{"compound": "reaction Al(EtCp)(CH3)2* → Al(CH3)2* + (EtCp)* on Al-terminated Ni2Al3(10-11)", "method": "harmonic transition-state theory on optB88-vdW//rev-vdW-DF2", "remark": "the same calculation in rev-vdW-DF2 missed its lab check on barriers; an adsorbate's ring lies on the surface, and has nearly left its metal", "log10 of the forward rate constant in s⁻¹ (200 °C)": 9.4, "log10 of the forward rate constant in s⁻¹ (300 °C)": 9.8, "log10 of the forward rate constant in s⁻¹ (400 °C)": 10.1}
{"compound": "the reaction Hf(CH3O)(MeCp)2(CH3)* + H* → Hf(CH3O)(MeCp)2* + CH4* on Hf/N-terminated HfN(100)", "method": "harmonic transition-state theory on RPBE//rev-vdW-DF2", "remark": "the barrier may be far too high, as the path may not begin at the reactant's lowest pose", "log10 of the forward rate constant in s⁻¹ (200 °C, per site at unit coverages)": -16.3, "log10 of the forward rate constant in s⁻¹ (300 °C, per site at unit coverages)": -11.4, "log10 of the forward rate constant in s⁻¹ (400 °C, per site at unit coverages)": -8.0, "log10 of the backward rate constant in s⁻¹ (300 °C, per site at unit coverages)": -10.5}
{"compound": "reaction Ru(CH3)Cp(CO)2* → Ru(CH3)(CO)2* + (Cp)* on Ru(0001) precovered with 1.9 (Cp) per nm²", "system": "supercell area of 1.59 nm²", "method": "harmonic transition-state theory on optB88-vdW//rev-vdW-DF2", "remark": "the same calculation in rev-vdW-DF2 missed its lab check on clean surfaces' barriers; only an estimate, as no saddle converged; may be too fast, as any rise to the separated fragments isn't counted", "log10 of the forward rate constant in s⁻¹ (200 °C)": 6.7, "log10 of the forward rate constant in s⁻¹ (300 °C)": 7.8, "log10 of the forward rate constant in s⁻¹ (400 °C)": 8.6, "log10 of the reaction probability per collision from the gas (300 °C, if the layer doesn't block it)": 0.0}
{"compound": "bond cleavage in HCHO* to yield HCO* and H* on Rh(111) with an acetylacetonate adlayer of 1.9 ligands nm⁻²", "system": "1.57 nm² cell, acac: acetylacetonate", "method": "harmonic transition-state theory on rev-vdW-DF2", "remark": "this method missed its lab check on clean surfaces' barriers", "log10 of the forward rate constant in s⁻¹ (200 °C)": 12.9, "log10 of the forward rate constant in s⁻¹ (300 °C)": 13.0, "log10 of the forward rate constant in s⁻¹ (400 °C)": 13.0, "log10 of the backward rate constant in s⁻¹ (300 °C, per site at unit coverages)": 8.5}
{"compound": "the reaction MoI4* → MoI3* + I* on Si-terminated tetragonal MoSi2(112) precovered with 4.0 N(CH3)2 per nm²", "system": "1.24 nm² cell", "method": "harmonic transition-state theory on rev-vdW-DF2", "remark": "this method missed its lab check on clean surfaces' barriers; it may split as it lands; the saddle has no imaginary mode on a rigid slab; the layer rearranges into a higher form than its reference, and a lower one may exist; may be too fast, as any rise to the separated fragments isn't counted", "log10 of the forward rate constant in s⁻¹ (200 °C)": 2.0, "log10 of the forward rate constant in s⁻¹ (300 °C)": 3.8, "log10 of the forward rate constant in s⁻¹ (400 °C)": 5.0}
{"compound": "the reaction SiHCl3* → SiCl3* + H* on Si-terminated IrSi(011) (axes b < a < c) precovered with 7.6 Cl per nm²", "system": "1.57 nm² cell", "method": "harmonic transition-state theory on r2SCAN+rVV10//rev-vdW-DF2", "remark": "the same calculation in rev-vdW-DF2 missed its lab check on clean surfaces' barriers; the layer rearranges into a higher form than its reference, and a lower one may exist; may be too fast, as any rise to the separated fragments isn't counted", "log10 of the forward rate constant in s⁻¹ (200 °C)": 0.1, "log10 of the forward rate constant in s⁻¹ (300 °C)": 2.0, "log10 of the forward rate constant in s⁻¹ (400 °C)": 3.4, "log10 of the reaction probability per collision from the gas (300 °C, if the layer doesn't block it)": -11.5}
{"compound": "decomposition of surface-bound Ir(CH2CHCH2)3 to surface-bound Ir(CH2CHCH2)2(CH2CHCH) and H on Ir(111) with 3.7 coadsorbed NH per nm²", "system": "supercell area of 1.61 nm²", "method": "harmonic transition-state theory on rev-vdW-DF2", "remark": "this method missed its lab check on clean surfaces' barriers; the layer rearranges into a lower form than its reference; counts from the reactant's rearranged layer; the top may be too high, as its layer is in a higher form than the reactant's; the search may have missed a lower arrangement of the layer; the barrier may be far too high, as the top wasn't joined to the reactant; the barrier may be too low, as DFT didn't follow the whole path; no saddle, as the path falls straight to the products; may be too fast, as any rise to the separated fragments isn't counted", "log10 of the forward rate constant in s⁻¹ (200 °C)": 6.8, "log10 of the forward rate constant in s⁻¹ (300 °C)": 7.8, "log10 of the forward rate constant in s⁻¹ (400 °C)": 8.6}
{"compound": "transfer of one hydrogen atom from AlH(CH3)2* to the surface, leaving Al(CH3)2*, on NiAl(110) (Al/Ni-terminated, 3.2 preadsorbed PF3/nm²)", "system": "supercell area of 0.94 nm²", "method": "harmonic transition-state theory on rev-vdW-DF2", "remark": "this method missed its lab check on clean surfaces' barriers", "log10 of the forward rate constant in s⁻¹ (200 °C)": 12.9, "log10 of the forward rate constant in s⁻¹ (300 °C)": 13.0, "log10 of the forward rate constant in s⁻¹ (400 °C)": 13.1, "log10 of the backward rate constant in s⁻¹ (300 °C, per site at unit coverages)": 11.6, "log10 of the reaction probability per collision from the gas (300 °C, if the layer doesn't block it)": 0.0}
{"compound": "reaction Ti(N(CH3)2)2Cl2* → Ti(CH3NCH2)(N(CH3)2)Cl2* + H* on Al-terminated Al3Ti(110) precovered with 2.9 N(CH3)2 per nm²", "system": "supercell area of 1.4 nm²", "method": "harmonic transition-state theory on optB88-vdW//rev-vdW-DF2", "remark": "the same calculation in rev-vdW-DF2 missed its lab check on clean surfaces' barriers; the layer rearranges into a higher form than its reference, and a lower one may exist; the program warned about an electronic state; may be too fast, as any rise to the separated fragments isn't counted", "log10 of the forward rate constant in s⁻¹ (200 °C)": 0.6, "log10 of the forward rate constant in s⁻¹ (300 °C)": 2.8, "log10 of the forward rate constant in s⁻¹ (400 °C)": 4.3}
{"compound": "the reaction Ni(EtCp)* + H* → Ni* + EtCpH* on Ni/Si-terminated NiSi(010) (axes b < a < c)", "system": "EtCpH: 1-ethylcyclopentadiene", "method": "harmonic transition-state theory on r2SCAN+rVV10//rev-vdW-DF2", "remark": "the same calculation in rev-vdW-DF2 missed its lab check on barriers; the surface itself rearranges; only an estimate, as no saddle converged", "log10 of the forward rate constant in s⁻¹ (200 °C, per site at unit coverages)": -13.7, "log10 of the forward rate constant in s⁻¹ (300 °C, per site at unit coverages)": -8.9, "log10 of the forward rate constant in s⁻¹ (400 °C, per site at unit coverages)": -5.5, "log10 of the backward rate constant in s⁻¹ (300 °C, per site at unit coverages)": -10.0}
{"compound": "the reaction Al(C2H5)* → Al* + C2H5* on Al/Ru-terminated RuAl(110)", "method": "harmonic transition-state theory on RPBE//rev-vdW-DF2", "log10 of the forward rate constant in s⁻¹ (200 °C)": -0.7, "log10 of the forward rate constant in s⁻¹ (300 °C)": 1.5, "log10 of the forward rate constant in s⁻¹ (400 °C)": 3.1, "log10 of the backward rate constant in s⁻¹ (300 °C, per site at unit coverages)": 8.7}
{"compound": "reaction MoO2(acac)2* → MoO2(CH3C(O)CHC(CH2)O)(acac)* + H* on Mo(321) precovered with 5.4 CH3 per nm²", "system": "1.67 nm² cell, acac: acetylacetonate", "method": "harmonic transition-state theory on RPBE//rev-vdW-DF2", "remark": "the layer rearranges into a higher form than its reference, and a lower one may exist; a stray imaginary mode, so a lower structure may lie near; the search may have missed a lower arrangement of the layer; may be too fast, as any rise to the separated fragments isn't counted", "log10 of the forward rate constant in s⁻¹ (200 °C)": 7.8, "log10 of the forward rate constant in s⁻¹ (300 °C)": 8.9, "log10 of the forward rate constant in s⁻¹ (400 °C)": 9.7}
{"compound": "adsorbed BF + adsorbed H → adsorbed HF + adsorbed B over Pt(111)", "method": "harmonic transition-state theory on r2SCAN+rVV10//rev-vdW-DF2", "remark": "the same calculation in rev-vdW-DF2 missed its lab check on barriers; the saddle is only one stage's, and another may be higher; DFT didn't follow the whole path", "log10 of the forward rate constant in s⁻¹ (200 °C, per site at unit coverages)": -14.0, "log10 of the forward rate constant in s⁻¹ (300 °C, per site at unit coverages)": -9.4, "log10 of the forward rate constant in s⁻¹ (400 °C, per site at unit coverages)": -6.1, "log10 of the backward rate constant in s⁻¹ (300 °C, per site at unit coverages)": 9.4}
{"compound": "reaction Al(CH3CH(CH2)CH3)3I* + Cu* → Al(CH3CH(CH2)CH3)2I* + Cu(CH3CH(CH2)CH3)* on Al/Cu-terminated θ-CuAl2(101)", "method": "harmonic transition-state theory on optB88-vdW//rev-vdW-DF2", "remark": "the same calculation in rev-vdW-DF2 missed its lab check on barriers", "log10 of the forward rate constant in s⁻¹ (200 °C, per site at unit coverages)": 4.2, "log10 of the forward rate constant in s⁻¹ (300 °C, per site at unit coverages)": 5.6, "log10 of the forward rate constant in s⁻¹ (400 °C, per site at unit coverages)": 6.7}
{"compound": "reaction Ti(CH3)2(Cp)* → Ti(CH3)(Cp)* + CH3* on Si/Ti-terminated C54-TiSi2(131) (axes a < b < c)", "method": "harmonic transition-state theory on r2SCAN+rVV10//rev-vdW-DF2", "remark": "the same calculation in rev-vdW-DF2 missed its lab check on barriers", "log10 of the forward rate constant in s⁻¹ (200 °C)": 12.6, "log10 of the forward rate constant in s⁻¹ (300 °C)": 12.6, "log10 of the forward rate constant in s⁻¹ (400 °C)": 12.7, "log10 of the backward rate constant in s⁻¹ (300 °C, per site at unit coverages)": 7.9}
{"compound": "SiH2Cl2* → SiH2Cl* + Cl* on the Si-terminated MnP-type RhSi(011) surface (b < a < c setting) with 12.6 Si nm⁻² preadsorbed", "system": "supercell area of 1.58 nm²", "method": "harmonic transition-state theory on rev-vdW-DF2", "remark": "this method missed its lab check on clean surfaces' barriers; the search may have missed a lower arrangement of the layer", "log10 of the forward rate constant in s⁻¹ (200 °C)": 6.3, "log10 of the forward rate constant in s⁻¹ (300 °C)": 7.3, "log10 of the forward rate constant in s⁻¹ (400 °C)": 8.1, "log10 of the reaction probability per collision from the gas (300 °C)": -5.0}